Simulation summary

Q: What does transition-state theory on RPBE//r2SCAN+rVV10 give for the etch step H2O2(g) → H2O (near the surface, with no covalent bond to it) + O (on the site's neighbour Si and a further Ge), with the surface's Si-Ge parted (the first reaction of H2O2 near the Si-Si back bond of (*Ge)(*GeH)(*Si)SiH) on Si<sub>0.5</sub>Ge<sub>0.5</sub>(100)-2×1 with one H saturating the dangling bond of each dimer atom (near the site: one Si that starts bonded to Si at 2.36, Si at 2.36, Si at 2.39 and Ge at 2.41 Å, 1.22 nm² cell) (remark: r2SCAN+rVV10 missed its lab check on barriers; another bond may react more easily; one random arrangement of the alloy)?
A: The log10 of the reaction rate per free site in s⁻¹ from the gas phase at 1 Torr and 25 °C is -13.4, the log10 of the reaction rate per free site in s⁻¹ from the gas phase at 1 Torr and 250 °C is -6.4 and the log10 of the reaction rate per free site in s⁻¹ from the gas phase at 1 Torr and 600 °C is -2.5.

Task: estimate the HSE06-D3(BJ) on r2SCAN+rVV10 geometries result for NH<sub>3</sub> (one molecule) on free-standing 1H-MoS<sub>2</sub> monolayer with a ring pore of three Mo and three S columns (chemisorbed) (remark: one such state, which may not be the lowest).
Answer: size of the largest atomic magnetic moment antiparallel to the main moment, integrated over its PAW sphere 0.64 μB, largest magnitude among the atomic moments, PAW sphere 0.64 μB and calculated HOMO–LUMO gap at the Γ point in a periodic sheet of 72 atoms 0.92 eV